DFT results

compound & system & theory & remark & lowest removal energy found among the sites, with any ligands supplied by the surface [eV] \\
\hline
H adsorbed on clean Pd(111), coverage 5.1 nm⁻² & removal of one surface atom as Pd(g), 0.79 nm² slab cell & RPBE//r²SCAN+rVV10 & not checked against measurements; an upper bound; its electronic state is in doubt; r2SCAN+rVV10's magnetism here may be an artefact & 3.91 \\
hydroxylated anatase TiO2(001) with a terminal OH coverage of 4.7 per nm², in which 4.7 OH per nm² have been replaced by Br & removal of one surface atom as TiBr4(g), 1.28 nm² slab cell & HSE06//r²SCAN+rVV10 & not checked against measurements; an upper bound & 4.98 \\
rearranged form of bare β-Si3N4(0001), after replacing 4.0 N per nm² by 3 Cl each & removal of one surface atom as SiCl4(g), 1.50 nm² cell & r²SCAN+rVV10 & not checked against measurements; a rebuilt layer, which a real surface needn't reach; an upper bound & 2.75 \\
O adsorbed on clean W(110), coverage 3.5 nm⁻² & removal of one surface atom as W(g), 0.85 nm² slab cell & RPBE//r²SCAN+rVV10 & not checked against measurements; an upper bound & 9.08 \\